First-principles data

According to r²SCAN-L, a neutral Ga-on-Si antisite in BaCaGa2Si2 in P63/mmc (36-atom cell, from the pure elements) (remark: doubtful: it includes the strain energy of another functional's geometry) has an E<sub>f</sub> of -0.2 eV.
At the PET-MAD-S 1.6 (machine-learned potential) level, a neutral vacant magnesium site (site 1 of 2) in Mg<sub>4</sub>ZrNb<sub>3</sub>N<sub>8</sub> in No. 166 (32-atom host supercell, chemical potentials taken from the elemental phases) shows an E<sub>f</sub> of 2.6 eV.
According to PET-OMAD-S (machine-learned potential), the neutral yttrium self-interstitial in YZnGa<sub>2</sub> in No. 123 (32-atom host supercell, chemical potentials taken from the elemental phases) has an E<sub>f</sub> of -1.2 eV.
According to OFR2, a neutral vacant manganese site (4-fold site) in Mn<sub>4</sub>SnO<sub>8</sub> in No. 12 (26-atom host supercell, chemical potentials taken from the elemental phases) (remark: not the ground state; doubtful: it includes the strain energy of another functional's geometry) has an E<sub>f</sub> of 4.2 eV.
According to PBEsol, a neutral O interstitial in GeSi5 in P-6m2 (48-atom cell, Si-rich) has an E<sub>f</sub> of -2.6 eV.
At the LDA level, a neutral interstitial oxygen atom in V<sub>2</sub>W in No. 139 (27-atom supercell, V-rich conditions) (remark: doubtful: it includes the strain energy of another functional's geometry) shows an E<sub>f</sub> of -3.7 eV.
According to HSE06, a neutral N vacancy (site 4 of 8) in In6GaAlN8 in Cm (32-atom cell, from the pure elements) (remark: doubtful: it includes the strain energy of another functional's geometry) has an E<sub>f</sub> of 2.5 eV.
At the optB88-vdW level, a neutral Ru-on-W antisite in WRuO4 in Cmmm (24-atom cell, from the pure elements) (remark: doubtful: it includes the strain energy of another functional's geometry) shows an E<sub>f</sub> of 2.5 eV.
At the r2SCAN level, a neutral vacant palladium site in MgPdCuO<sub>4</sub> in No. 74 (28-atom host supercell, chemical potentials taken from the elemental phases) (remark: doubtful) shows an E<sub>f</sub> of 4.3 eV.
According to LDA, a neutral Zn vacancy (next to 3 S and 1 Se) in Cd2Zn3S2Se3 in Cm (30-atom cell, from the pure elements) (remark: doubtful: it includes the strain energy of another functional's geometry) has an E<sub>f</sub> of 3.7 eV.
According to HSE06, a neutral La vacancy in LaPtGe2 in P21/m (32-atom cell, from the pure elements) (remark: doubtful: it includes the strain energy of another functional's geometry) has an E<sub>f</sub> of 4.9 eV.
According to PBEsol+D3(BJ), a neutral vacant oxygen site (next to 1 Cd, 3 Mg and 2 Zn) in Mg<sub>2</sub>CdZnO<sub>4</sub> in No. 123 (32-atom host supercell, chemical potentials taken from the elemental phases) (remark: doubtful: it includes the strain energy of another functional's geometry) has an E<sub>f</sub> of 4.5 eV.